{"formula": "AlS", "sg": "P63/mmc", "xc": "r2SCAN+rVV10", "highest hole effective mass in any crystal direction [m_0]": 5.11, "splitting between the top two valence bands at the VBM [eV]": 1.09, "smallest vertical gap to the next band up among states near the conduction band edge [eV]": 0.24, "minimum splitting between the top two valence bands near the VBM [eV]": 0.67}